Computed values

Task: estimate the r2SCAN result for La-substituted Pbca ZrO2 (antipolar orthorhombic), La/(all cations) = 6.25%, compensating O vacancy site fraction = 1.56% (clamped to the polar phase's (111) plane at -1% biaxial strain, in its own lowest orientation, one quasi-random Zr30La2O63 cell) (remark: not checked against measurements).
Answer: shortest edge of the pseudocubic cell 5.058 Å, middle edge of the pseudocubic cell 5.121 Å and longest edge of the pseudocubic cell 5.284 Å

Task: estimate the r²SCAN+rVV10 result for antipolar orthorhombic (Pbca) ZrO2 (clamped to the polar phase's (011) plane at -3% biaxial strain, in its own lowest orientation) (remark: not checked against measurements).
Answer: shortest edge of the pseudocubic cell 5.047 Å, middle edge of the pseudocubic cell 5.070 Å and longest edge of the pseudocubic cell 5.113 Å

Q: What does HSE06 give for tetragonal (P42/nmc) ZrO2 with Tm on 6.25% of the cation sites and compensating vacancies on 1.56% of the O sites (stress-free, one quasi-random Zr30Tm2O63 cell) (remark: not checked against measurements)?
A: The shortest edge of the pseudocubic cell is 5.089 Å, the middle edge of the pseudocubic cell is 5.094 Å and the longest edge of the pseudocubic cell is 5.179 Å.

Q: What does LDA give for silicon and tin co-doped o-HfO2 (Pbcn), dopant contents 3.12% Si and 3.12% Sn of cation sites (stress-free, one quasi-random Hf30SiSnO64 cell) (remark: not checked against measurements)?
A: The shortest edge of the pseudocubic cell is 4.868 Å, the middle edge of the pseudocubic cell is 5.115 Å and the longest edge of the pseudocubic cell is 5.599 Å.

Task: estimate the LDA result for antipolar orthorhombic Pbca ZrO2 with 1.56% uncompensated O vacancies on the O sites (clamped to the polar phase's (111) plane at 0% biaxial strain, in its own lowest orientation, Zr32O63 cell) (remark: not checked against measurements).
Answer: shortest edge of the pseudocubic cell 4.998 Å, middle edge of the pseudocubic cell 5.020 Å and longest edge of the pseudocubic cell 5.213 Å

Task: estimate the r²SCAN+rVV10 result for antipolar orthorhombic (Pbca) ZrO2 with N on 1.56% of the anion sites and F on 1.56% of the anion sites (stress-free, Zr32O62NF cell) (remark: not checked against measurements).
Answer: shortest edge of the pseudocubic cell 5.038 Å, middle edge of the pseudocubic cell 5.093 Å and longest edge of the pseudocubic cell 5.260 Å

Q: What does LDA give for Gd-substituted Pbca HfO2 (antipolar orthorhombic), Gd/(all cations) = 6.25%, compensating O vacancy site fraction = 1.56% (clamped to the polar phase's (111) plane at +1% biaxial strain, in its own lowest orientation, one quasi-random Hf30Gd2O63 cell) (remark: not checked against measurements)?
A: The shortest edge of the pseudocubic cell is 5.025 Å, the middle edge of the pseudocubic cell is 5.046 Å and the longest edge of the pseudocubic cell is 5.202 Å.

Q: What does PBEsol give for titanium-doped ZrO2 in the polar Pca2_1 phase, Ti on 12.5% of cation sites (clamped to the polar phase's (001) plane at 0% biaxial strain, in its own lowest orientation, one quasi-random Zr28Ti4O64 cell) (remark: not checked against measurements)?
A: The shortest edge of the pseudocubic cell is 5.007 Å, the middle edge of the pseudocubic cell is 5.044 Å and the longest edge of the pseudocubic cell is 5.241 Å.

Task: estimate the r2SCAN result for ZrO2 in the polar orthorhombic (Pca2₁) phase with anion-site N (3.12%) and compensating vacancies on 1.56% of the O sites (clamped to the polar phase's (111) plane at -2% biaxial strain, in its own lowest orientation, Zr32O61N2 cell) (remark: not checked against measurements).
Answer: shortest edge of the pseudocubic cell 5.052 Å, middle edge of the pseudocubic cell 5.084 Å and longest edge of the pseudocubic cell 5.235 Å

Task: estimate the PBEsol result for antipolar orthorhombic (Pbca) ZrO2 with Ba on 3.12% of the cation sites and Nb on 6.25% of the cation sites (stress-free, one quasi-random Zr29Nb2BaO64 cell) (remark: not checked against measurements).
Answer: shortest edge of the pseudocubic cell 5.036 Å, middle edge of the pseudocubic cell 5.089 Å and longest edge of the pseudocubic cell 5.261 Å

Task: estimate the r²SCAN+rVV10 result for antipolar o-ZrO2 (Pbca) with 9.38% of cation sites occupied by Sc and 9.38% by V (stress-free, one quasi-random Zr26Sc3V3O64 cell) (remark: not checked against measurements).
Answer: shortest edge of the pseudocubic cell 4.986 Å, middle edge of the pseudocubic cell 5.053 Å and longest edge of the pseudocubic cell 5.221 Å

Q: What does r2SCAN give for antipolar orthorhombic (Pbca) Hf0.5Zr0.5O2 with Se on 3.12% of the anion sites (stress-free, one quasi-random Hf16Zr16O62Se2 cell) (remark: not checked against measurements)?
A: The shortest edge of the pseudocubic cell is 5.077 Å, the middle edge of the pseudocubic cell is 5.111 Å and the longest edge of the pseudocubic cell is 5.292 Å.

Q: What does LDA give for o-Hf0.5Zr0.5O2 (Pca2₁, polar) (clamped to the polar phase's (011) plane at -1% biaxial strain, in its own lowest orientation, one quasi-random Hf16Zr16O64 cell) (remark: not checked against measurements)?
A: The shortest edge of the pseudocubic cell is 5.000 Å, the middle edge of the pseudocubic cell is 5.010 Å and the longest edge of the pseudocubic cell is 5.146 Å.

Task: estimate the r2SCAN result for Tm-substituted Pbca Hf0.5Zr0.5O2 (antipolar orthorhombic), Tm/(all cations) = 12.5%, compensating O vacancy site fraction = 3.12% (stress-free, one quasi-random Hf14Zr14Tm4O62 cell) (remark: not checked against measurements).
Answer: shortest edge of the pseudocubic cell 5.069 Å, middle edge of the pseudocubic cell 5.133 Å and longest edge of the pseudocubic cell 5.263 Å

Task: estimate the r2SCAN result for t-phase Hf0.5Zr0.5O2 (space group P42/nmc) with 6.25 cation% Ga and 6.25 cation% P (stress-free, one quasi-random Hf14Zr14Ga2P2O64 cell) (remark: not checked against measurements; the tetragonal cell is distorted, and is tetragonal only on average).
Answer: shortest edge of the pseudocubic cell 5.054 Å, middle edge of the pseudocubic cell 5.083 Å and longest edge of the pseudocubic cell 5.219 Å

Task: estimate the r2SCAN result for tetragonal (P42/nmc) HfO2 with Y on 6.25% of the cation sites and W on 3.12% of the cation sites (stress-free, one quasi-random Hf29Y2WO64 cell) (remark: not checked against measurements).
Answer: shortest edge of the pseudocubic cell 5.081 Å, middle edge of the pseudocubic cell 5.086 Å and longest edge of the pseudocubic cell 5.223 Å

Q: What does LDA give for Zn-substituted Pbca ZrO2 (antipolar orthorhombic), Zn/(all cations) = 3.12%, compensating O vacancy site fraction = 1.56% (clamped to the polar phase's (111) plane at 0% biaxial strain, in its own lowest orientation, one quasi-random Zr31ZnO63 cell) (remark: not checked against measurements)?
A: The shortest edge of the pseudocubic cell is 4.998 Å, the middle edge of the pseudocubic cell is 5.041 Å and the longest edge of the pseudocubic cell is 5.212 Å.

Q: What does HSE06 give for La,H-codoped monoclinic Hf0.5Zr0.5O2 (P21/c) with La on 6.25% of cation sites and H on 3.12% of anion sites (stress-free, one quasi-random Hf15Zr15La2O62H2 cell) (remark: not checked against measurements)?
A: The shortest edge of the pseudocubic cell is 5.168 Å, the middle edge of the pseudocubic cell is 5.216 Å and the longest edge of the pseudocubic cell is 5.331 Å.

Task: estimate the PBEsol result for Nd-substituted Pbca ZrO2 (antipolar orthorhombic), Nd/(all cations) = 6.25%, compensating O vacancy site fraction = 1.56% (clamped to the polar phase's (001) plane at 0% biaxial strain, in its own lowest orientation, one quasi-random Zr30Nd2O63 cell) (remark: not checked against measurements).
Answer: shortest edge of the pseudocubic cell 5.073 Å, middle edge of the pseudocubic cell 5.097 Å and longest edge of the pseudocubic cell 5.279 Å

Q: What does r²SCAN+rVV10 give for HfO2:Y,H (Pbcn, Y cation fraction 6.25%, H anion fraction 3.12%) (stress-free, one quasi-random Hf30Y2O62H2 cell) (remark: not checked against measurements)?
A: The shortest edge of the pseudocubic cell is 4.944 Å, the middle edge of the pseudocubic cell is 5.199 Å and the longest edge of the pseudocubic cell is 5.674 Å.

Q: What does r²SCAN+rVV10 give for polar orthorhombic ZrO2 (space group 29) with cation-site Ba at 6.25% and compensating O vacancies on 3.12% of the O sublattice (clamped to the polar phase's (111) plane at 0% biaxial strain, in its own lowest orientation, one quasi-random Zr30Ba2O62 cell) (remark: not checked against measurements)?
A: The shortest edge of the pseudocubic cell is 5.053 Å, the middle edge of the pseudocubic cell is 5.141 Å and the longest edge of the pseudocubic cell is 5.317 Å.

Task: estimate the HSE06 result for t-phase HfO2 (space group P42/nmc) with 3.12 cation% Si and 3.12 cation% Ce (stress-free, one quasi-random Hf30SiCeO64 cell) (remark: not checked against measurements; the tetragonal cell is distorted, and is tetragonal only on average).
Answer: shortest edge of the pseudocubic cell 5.066 Å, middle edge of the pseudocubic cell 5.089 Å and longest edge of the pseudocubic cell 5.215 Å

Q: What does HSE06 give for tetragonal (P42/nmc) HfO2 with Al on 6.25% of the cation sites and W on 3.12% of the cation sites (stress-free, one quasi-random Hf29Al2WO64 cell) (remark: not checked against measurements; the tetragonal cell is distorted, and is tetragonal only on average)?
A: The shortest edge of the pseudocubic cell is 5.046 Å, the middle edge of the pseudocubic cell is 5.083 Å and the longest edge of the pseudocubic cell is 5.238 Å.

Task: estimate the HSE06 result for monoclinic (P21/c) ZrO2 with Pr on 18.8% of the cation sites and compensating vacancies on 4.69% of the O sites (stress-free, one quasi-random Zr26Pr6O61 cell) (remark: not checked against measurements).
Answer: shortest edge of the pseudocubic cell 5.244 Å, middle edge of the pseudocubic cell 5.277 Å and longest edge of the pseudocubic cell 5.373 Å